chlorine-assisted abstraction N2H4* + Cl* → NH2NH* + HCl* on Mo(110) precovered with 5.3 Cl per nm², slab area 1.12 × 10⁻¹⁴ cm² per cell; r2SCAN+rVV10//rev-vdW-DF2 (remark: the same calculation in rev-vdW-DF2 missed its lab check on clean surfaces' barriers; the layer rearranges into a higher form than its reference, and a lower one may exist); transition-state energy relative to the separately adsorbed reactants 1.52 eV
surface reaction RuO3(OH)* + H* ⟶ RuO3* + H2O* on the Ru(0001) slab; RPBE//rev-vdW-DF2 (remark: a lower path, on which other bonds change too, may exist); transition-state energy relative to the separately adsorbed reactants 1.24 eV
the reaction Sc(C2H5)Br2* + H* → ScBr2* + C2H6* on Al/Sc-terminated Al3Sc(111); rev-vdW-DF2 (remark: this method missed its lab check; the saddle is only one stage's, and another may be higher; DFT didn't follow the whole path); transition-state energy relative to the separately adsorbed reactants 0.72 eV
surface reaction NCHO* + O* ⟶ NCO* + OH* on the Cu(111) slab; r2SCAN+rVV10//rev-vdW-DF2 (remark: the same calculation in rev-vdW-DF2 missed its lab check); transition-state energy relative to the separately adsorbed reactants 1.37 eV
surface reaction CH3CN* + O* ⟶ CH2CN* + OH* on the Co(0001) slab; rev-vdW-DF2 (remark: this method missed its lab check); transition-state energy relative to the separately adsorbed reactants 1.37 eV
the reaction NH* + O* → OH* + N* on Al-terminated Al3Ti(110); optB88-vdW//rev-vdW-DF2 (remark: the same calculation in rev-vdW-DF2 missed its lab check; the top lies below the separated reactants or products); transition-state energy relative to the separately adsorbed reactants 1.14 eV
reaction of adsorbed cyclo[CCHCHCHCHCH] with adsorbed O to adsorbed cyclo[CCCHCHCHCH] and OH on Rh(211); optB88-vdW//rev-vdW-DF2 (remark: the same calculation in rev-vdW-DF2 missed its lab check); transition-state energy relative to the separately adsorbed reactants 1.23 eV
surface reaction SiH4* + Cl* ⟶ SiH3* + HCl* on the W(110) slab; optB88-vdW//rev-vdW-DF2 (remark: the same calculation in rev-vdW-DF2 missed its lab check; only an estimate, as no saddle converged); transition-state energy relative to the separately adsorbed reactants 2.08 eV
surface reaction CH3CHC(O)CHCHCHC* + O* ⟶ CH3CHC(O)CCHCHC* + OH* on the Ir(111) slab; rev-vdW-DF2 (remark: this method missed its lab check); transition-state energy relative to the separately adsorbed reactants 1.22 eV
reaction Al(C2H5)2* + CuI* → Al(C2H5)2I* + Cu* on the Al-terminated θ-CuAl2(001) surface; r2SCAN+rVV10//rev-vdW-DF2 (remark: the same calculation in rev-vdW-DF2 missed its lab check); transition-state energy relative to the separately adsorbed reactants 0.71 eV
reaction H2O* + O* → 2 OH* on Ni-terminated δ-Ni2Si(100) (axes b < a < c); r2SCAN+rVV10//rev-vdW-DF2 (remark: the same calculation in rev-vdW-DF2 missed its lab check); transition-state energy relative to the separately adsorbed reactants 0.45 eV
reaction of adsorbed cyclo[C(CH2)CCHCHCH] with adsorbed O to adsorbed cyclo[C(CH)CCHCHCH] and OH on Pt(111); optB88-vdW//rev-vdW-DF2 (remark: the same calculation in rev-vdW-DF2 missed its lab check); transition-state energy relative to the separately adsorbed reactants 1.66 eV
reaction Mo(OH)* + H* → Mo* + H2O* on Mo/Si-terminated tetragonal MoSi2(110); RPBE//rev-vdW-DF2 (remark: the saddle is only one stage's, and another may be higher; DFT didn't follow the whole path); transition-state energy relative to the separately adsorbed reactants 1.57 eV
Ta(CH3)3Cl2* + AlI2* → Ta(CH3)3Cl* + AlClI2* on Al3Ta(110) (Al termination); RPBE//rev-vdW-DF2 (remark: an adsorbed state has a lower form, perhaps behind a barrier; only an estimate, as no saddle converged); transition-state energy relative to the separately adsorbed reactants 0.54 eV
surface reaction TiF4* + AlCl2* → AlCl2F* + TiF3* on the Al-terminated γ-TiAl(110) surface; r2SCAN+rVV10//rev-vdW-DF2 (remark: the same calculation in rev-vdW-DF2 missed its lab check; the slab's lower magnetic state isn't used); transition-state energy relative to the separately adsorbed reactants 0.57 eV
reaction IrF6* + Si* → IrF5* + SiF* on Si-terminated IrSi(011) (axes b < a < c); optB88-vdW//rev-vdW-DF2 (remark: the same calculation in rev-vdW-DF2 missed its lab check; the path may rise further; only an estimate, as no saddle converged; further bonds break past the saddle); transition-state energy relative to the separately adsorbed reactants 0.33 eV
reaction TiCpCl3* + SiI3* → TiCpCl2* + SiClI3* on Si-terminated TiSi(210) (axes b < c < a); optB88-vdW//rev-vdW-DF2 (remark: the same calculation in rev-vdW-DF2 missed its lab check; an adsorbate has partly split; a lower path, on which other bonds change too, may exist; a much lower path may exist; further bonds break past the saddle); transition-state energy relative to the separately adsorbed reactants 1.21 eV